Computed values

| Formula | Space group | Method | Total magnetic moment per atom [Bohr magnetons per atom] |
|---|---|---|---|
| Ti8C3N4 | P4_332, No. 212 | r²SCAN | 0.00 |
| Th2O2S | P-3m1 | GGA-PBEsol | 0.00 |
| lanthanum gallium molybdenum oxide (La3Ga3Mo2O12) | P1, No. 1 | r²SCAN | 0.20 |
| barium thorium oxide (Ba2Th3O8) | P-1, No. 2 | HSE | 0.00 |